crystal  system  functional  remark  result
O vacancy with added 2 H near the interface of amorphous SiO2 on amorphous InGaZnO4 (model 2)  in the amorphous InGaZnO4, 1.2 Å away from interface 1  HISS  one site in one model; one charge is only metastable; the passivant doesn't stay bonded at the defect; the defect moves or rebonds away from this site; includes a wider rearrangement of the stack; an unsure charge correction; the same calculation in HSE06 missed its lab check  transition level above valence band of amorphous InGaZnO4 (+4/+3) 6.07 eV
an O vacancy near the interface of amorphous Al2O3 on amorphous InGaZnO4  2.0 Å into the amorphous Al2O3 from interface 2, at a site bonded to 2 Al  HSE06  one site in one model; one charge is only metastable; not converged with the cell's size; a lower structure may be missing; this method missed its lab check  transition level above valence band of amorphous InGaZnO4 (+2/+1) 4.83 eV; transition level below conduction band of amorphous InGaZnO4 (+2/+1) -2.21 eV; transition level above valence band of amorphous Al2O3 (+2/+1) 4.63 eV; transition level below conduction band of amorphous Al2O3 (+2/+1) 0.81 eV; transition level above valence band of amorphous InGaZnO4 (+2/0) 3.85 eV; transition level below conduction band of amorphous InGaZnO4 (+2/0) -1.23 eV